Simulation summary

chalcopyrite LiInSe2 (I-42d)
functional: MACE-MPA-0 (machine-learned potential)
E_form: -0.89 eV/atom

Dy3Ir2Ni3 (P6_3/mmc)
functional: GGA-PBE
E_form: -0.55 eV/atom

SnCdSeTe (P4/mmm)
functional: r²SCAN
E_form: -0.41 eV/atom

RuCuAl2 (P4/mmm)
functional: PET-OMat-S (machine-learned potential)
E_form: -0.52 eV/atom